First-principles data

[ωB97M-V//ωB97X-D3(BJ)] gaseous GeBr4, name: germanium tetrabromide: Br 4p share of the extra electron's orbital in the relaxed anion = 61 %, Ge 4s share of the extra electron's orbital in the relaxed anion = 30 %, Ge 4p share of the extra electron's orbital in the relaxed anion = 6 %, root-mean-square radius of the extra electron's orbital in the relaxed anion = 2.6 Å
[RPBE on r2SCAN geometries] HfO2(-111) (monoclinic, clean surface), one impact of a neutral 15 eV Ar atom, incident along the normal, aimed at a point 0.1 Å from the highest atom, which is O, on a line that passes 0.10 Å from O at the top and 1.82 Å from Hf 0.9 Å below the top, slab at 0 K, at the moment of the greatest force on the projectile (remark: not checked against measurements; one trajectory, not a mean): potential energy (relative to the slab at rest and the projectile far away) = 6.99 eV
[transition-state theory on HSE06-D3(BJ)//r2SCAN+rVV10] amorphous SiO2 with 4.1 OH per nm², reaction O-H* + Mo(PhEt)2 → O-Mo(PhEt)(PhEt·H)* (Mo(PhEt)2 = bis(ethylbenzene)molybdenum) at a full inhibitor layer of acetic acid (bound by AcOH + OH* → C2H3O2* + H2O; 3.4 per nm²), 1.45 nm² cell, gas at 10 Pa (remark: not checked against measurements; a spectator ligand has slipped on or left its metal; one patch of a glass that a learned potential made; the slab has a lower form; with estimated vibrations): log10 of the rate constant of the reaction from the adsorbed state in s⁻¹ (250 °C) = -10.2
[transition-state theory on rev-vdW-DF2//r2SCAN+rVV10] amorphous Si3N4 with 4.3×10¹⁴ cm⁻² NH2 and 4.3×10¹⁴ cm⁻² NH, reaction Mo(CO)6 → Mo(CO)5* + CO at a full inhibitor layer of butyltrihydroxysilane (bound by Si(nBu)(OH)3 + NH2* → SiC4H11O3* + NH3; 3.4 per nm²), 10 Pa gas pressure, 1.16 nm² cell (remark: not checked against measurements; from a constrained structure, not a true saddle; its edge-sharing tetrahedra may be unusually reactive; one patch of a glass that a learned potential made; the slab has a lower form; with estimated vibrations): log10 of the rate constant of the reaction from the adsorbed state in s⁻¹ (250 °C) = -30.9
[PBEsol] (Sc, Ta) co-doped monoclinic Hf0.5Zr0.5O2 (P21/c) with 6.25% Sc and 6.25% Ta on the cation sites, zero stress, one Hf14Zr14Sc2Ta2O64 special quasirandom structure (SQS) (remark: not checked against measurements): energy relative to the polar Pca21 phase = -57.2 meV per formula unit
[HISS] single H2O inserted as an intact molecule or an OH pair into an a-InGaZnO4 model cooled at 3 K/ps, at a site beside a void where it rests at charge 0 as two hydroxyls, with O bonded to In at 2.20 Å, In at 2.29 Å, In at 2.44 Å, and O bonded to Ga at 1.91 Å, Zn at 1.98 Å, Fermi level at the conduction band minimum, against water vapour (remark: a learned potential made the glass; not checked against measurements, and a related check on crystals missed; without dispersion; one site in one model): formation energy (charge 0) = -1.21 eV
[HSE06-D3(BJ)//r2SCAN+rVV10] Cu2O(100) with a bridging OH density of 5.6 nm⁻², as a model of the native oxide on Cu, MoCl5 adsorbed on a full inhibitor layer of ethanol (bound by EtOH + OH* → C2H5O* + H2O; 5.6 per nm²), 1.43 nm² supercell (remark: not checked against measurements; its electronic state is in doubt; the adsorbed precursor is ionized, so this holds only at about one per cell): molecular adsorption energy (negative if bound) = -0.80 eV
[ωB97X-D3(BJ)] gaseous Ta(SiCl3)Cl4, name: tetrachloro(trichlorosilyl)tantalum: zero-point energy = 0.327 eV
[optB88-vdW//rev-vdW-DF2] the reaction C2H5* → CH3* + CH2* on Si-terminated C54-TiSi2(111) (remark: the same calculation in rev-vdW-DF2 missed its lab check): activation barrier from the adsorbed reactant = 1.92 eV
[HSE06 on r2SCAN geometries] amorphous In-Ga-Zn oxide (In:Ga:Zn = 3:1:1), O atom (bonded to 4 In; 2.83 Å from the defect) at an O vacancy holding one H (charge -1; as H on metal; the missing O was bonded to 3 In; nearest metals In at 1.8 Å, In at 2.0 Å, In at 2.5 Å, Zn at 2.6 Å and In at 3.6 Å) (remark: such values missed their lab check; a learned potential made the glass; metals trap two of the electrons, and in HSE06 such forms are almost never as stable as charge +1): quadrupole coupling C_Q of ¹⁷O = 3.77 MHz
[r2SCAN+rVV10] calcium-doped HfO2 in the polar Pca2_1 phase, Ca on 3.12% of cation sites with compensating V_O on 1.56% of O sites, (001) film, -3% biaxial strain, Hf31CaO63 SQS cell, homogeneous polarization switching with polar and spacer layers interchanged: mean travel of the anions relative to the cations = 0.580 Å, effective charge of an anion over its travel = -2.06 e
[RPBE//rev-vdW-DF2] the reaction CH3CNHCH3* → CH3CNHCH2* + H* on Ni-terminated δ-Ni2Si(100) (axes b < a < c) (remark: not checked against measurements): reaction energy (each species adsorbed separately) = 0.30 eV
[harmonic transition-state theory on optB88-vdW//rev-vdW-DF2] the reaction CH3NC(CH3)NCH2* → CH3NC(CH3)NCH* + H* on Ru(0001) (remark: the same calculation in rev-vdW-DF2 missed its lab check on barriers): log10 of the forward rate constant in s⁻¹ (200 °C) = 8.4, log10 of the forward rate constant in s⁻¹ (300 °C) = 9.2, log10 of the forward rate constant in s⁻¹ (400 °C) = 9.8, log10 of the backward rate constant in s⁻¹ (300 °C, per site at unit coverages) = 7.3, log10 of the reaction probability per collision from the gas (300 °C) = 0.0
[optB88-vdW//rev-vdW-DF2] SiCl2F2 adsorbed on Si-terminated NiSi2(111) (remark: the same calculation in rev-vdW-DF2 missed its lab check): adsorption energy (negative if bound) = -0.42 eV, formation energy (against HF(g), SiH4(g), HCl(g) and H2(g)) = -4.71 eV
[ωB97X-D3(BJ)] gaseous RhCp(C2H4)⁺, doublet, cation of: (cyclopentadienyl)(ethylene)rhodium: Hirshfeld charge on the Rh atom = 0.50 e, Hirshfeld charge on the cyclopentadienyl ligand = 0.35 e, Hirshfeld charge on the ethylene ligand = 0.16 e, Hirshfeld spin population on the Rh atom = 0.63, Hirshfeld spin population on the cyclopentadienyl ligand = 0.27, Hirshfeld spin population on the ethylene ligand = 0.11
[HSE06+rVV10 on r2SCAN+rVV10 geometries] isolated Co atom on defective free-standing ML 1T-SnS2 (one V_S, upper S sublayer) (remark: not checked against measurements): barrier to pass through the sheet from its deepest site = 1.90 eV
[ωB97M-V//ωB97X-D3(BJ)] gas-phase reaction Ta(SiH3)F4⁻ → TaF4 + SiH3⁻ (remark: not checked against measurements): dissociation energy at 0 K = 2.42 eV
[PBEsol on r2SCAN geometries] NiAl in Pm-3m, cubic, point defect Li_Al, chemical potentials bounded by the elemental phases or spontaneous vacancy formation, competing compounds not considered (remark: not checked against measurements): solution energy (Ni-rich, Li from bulk Li) = -0.29 eV, solution energy (Al-rich, Li from bulk Li) = 0.83 eV
[PBEsol (partly with r2SCAN force constants) + T-matrix and Boltzmann transport] wurtzite AlN, point defect Sb_Al, charge state -2, free-carrier scattering neglected, directionally averaged (remark: the same calculation in r2SCAN missed its lab check on dopants that give free carriers; the defect's scattering is probably a little low; from a small supercell, whose images affect the defect strongly): threshold defect concentration (lowering the lattice thermal conductivity at 300 K by 10%) = 1.3e+18 cm⁻³, threshold defect concentration (lowering the lattice thermal conductivity at 300 K by 50%) = 2e+19 cm⁻³
[LAK on r2SCAN geometries] amorphous In-Zn oxide (In:Zn = 1:1), O atom (bonded to 3 In and 1 Zn; 3.69 Å from the defect) at interstitial H (charge -1; as a hydroxyl; nearest metals Zn at 2.4 Å, Zn at 2.6 Å, Zn at 2.7 Å, Zn at 2.7 Å and Zn at 2.9 Å) (remark: such values missed their lab check; a learned potential made the glass; it may ionize in a larger cell; metals trap two of the electrons, and in HSE06 such forms are almost never as stable as charge +1; includes a lasting rearrangement of the glass): quadrupole coupling C_Q of ¹⁷O = 2.51 MHz
[PBE0-D3(BJ)/SMD//B3LYP-D4 with no outer waters] the aqueous conversion of [Ce(SO4)2(H2O)6]⁻ (tricapped trigonal prismatic, doublet, ligand bound by 3 sulfuryl O) to [Ce(SO4)2(H2O)5]⁻ (capped square antiprismatic, doublet, ligand bound by 4 sulfuryl O), balanced by liquid water; ligand, in any protonation state: sulfate (remark: not checked against measurements): standard Gibbs energy change at 25 °C = -5.0 kJ/mol
[transition-state theory on rev-vdW-DF2//r2SCAN+rVV10] pristine (100) surface of TiN, trimethylaluminium adsorbed, 1.16 nm² supercell (remark: not checked against measurements): Arrhenius activation energy of molecular desorption (250 °C) = 1.69 eV, log10 of the rate constant of molecular desorption in s⁻¹ (150 °C) = -0.8, log10 of the rate constant of molecular desorption in s⁻¹ (250 °C) = 3.0, log10 of the rate constant of molecular desorption in s⁻¹ (350 °C) = 5.6, log10 of the rate constant of molecular desorption in s⁻¹ (450 °C) = 7.5
[rev-vdW-DF2] CH3C(CH2)(CH3)N adsorbed on W(110) (remark: this method missed its lab check): formation energy (against CH4(g), NH3(g) and H2(g)) = 0.95 eV
[PBE0-D3(BJ)//ωB97X-D3(BJ)] gaseous TeBr(NH2), name: amidobromotellurium (remark: not checked against measurements): vertical ionization energy = 8.37 eV, adiabatic ionization energy = 8.17 eV, vertical electron affinity = 0.41 eV, adiabatic electron affinity = 1.56 eV, anion vertical detachment energy = 2.62 eV